Calculated properties

According to MEAM (force field), Mn5Co (Cmmm) has a shear modulus (VRH average) of 43.69 GPa, a VRH Young's modulus of 119.3 GPa, a Poisson's ratio (Hill) of 0.366, a polycrystalline longitudinal sound velocity of 5.204 km s⁻¹, a polycrystalline transverse sound velocity of 2.394 km s⁻¹ and a Debye temperature ΘD from the average sound velocity of 349.7 K.
At the PET-MAD-S 1.6 (machine-learned potential) level, Al₄Cu₄S₄Te₃Se (Pm) shows a shear modulus (VRH average) of 27.80 GPa, a VRH Young's modulus of 72.51 GPa, a highest Gamma-point phonon wavenumber of the calculated cell of 436.6 1/cm, a ΔH_mix relative to CuAlSTe (Ama2) and CuAlSSe (Ama2) of -0.072 meV per atom, a Poisson's ratio (Hill) of 0.304 and a polycrystalline longitudinal sound velocity of 4.681 km s⁻¹.
At the MACE-MPA-0 (machine-learned potential) level, Mg₃Ge₂ (P4₃2₁2) (remark: doubtful: it relaxed to a cell whose proportions differ from the given one's by over 8%) shows a shear modulus (VRH average) of 8.63 GPa, a VRH Young's modulus of 24.31 GPa, an elastic constant C11 of 43.43 GPa, an elastic constant C12 of 38.75 GPa, an elastic constant C13 of 50.15 GPa and an elastic constant C33 of 89.35 GPa.
According to rVV10, HfAg₂Cl₆ (P-31m) has a shear modulus (VRH average) of 5.50 GPa, a VRH Young's modulus of 15.11 GPa, an elastic constant C11 of 39.06 GPa, an elastic constant C12 of 23.47 GPa and an elastic constant C13 of 9.29 GPa.
At the SevenNet-l3i5 (machine-learned potential) level, AlCuCr (P4/nmm) shows a shear modulus (VRH average) of 34.16 GPa, a VRH Young's modulus of 95.26 GPa, an elastic constant C11 of 172.3 GPa, an elastic constant C12 of 144.5 GPa, an elastic constant C13 of 135.1 GPa and an elastic constant C33 of 177.2 GPa.
According to PET-OMat-S (machine-learned potential), BiInMnZr₆ (P-6) has a shear modulus (VRH average) of 41.43 GPa, a VRH Young's modulus of 108.1 GPa, a highest Gamma-point phonon wavenumber of the calculated cell of 201.6 1/cm, a ΔH_mix relative to Zr₆MnIn₂ (P-62m) and Zr₆MnBi₂ (P-62m) of 0.558 meV per atom, a Poisson's ratio (Hill) of 0.304 and a polycrystalline longitudinal sound velocity of 4.362 km s⁻¹.
At the HSE06+D3 level, GaAuS₂ (Ibam) shows a shear modulus (VRH average) of 14.99 GPa, a VRH Young's modulus of 37.49 GPa and a Poisson's ratio (Hill) of 0.251.
At the SevenNet-0 (machine-learned potential) level, YLaSiO₅ (Pc) shows a shear modulus (VRH average) of 37.64 GPa, a VRH Young's modulus of 99.24 GPa and a Poisson's ratio (Hill) of 0.318.